Simulation summary

triniobium aluminide [Pm-3n, cubic], self-supporting film (orientation (110), thickness 1.01 nm), 11 atomic layers, both faces Nb-terminated and cut 0.92 Å above the next Al layer by PBEsol + non-self-consistent spin-orbit coupling on rescaled r²SCAN geometries (remark: functionals differ widely on its moments) => density of states at the Fermi level 1.45 states/(eV atom)
CoSi2 [Fm-3m], randomly placed Sn atoms on Si sites, 5.8 per 100 lattice sites, or 9% of the Si sites by r²SCAN on PBEsol geometries => density of states at the Fermi level 0.32 states/(eV atom)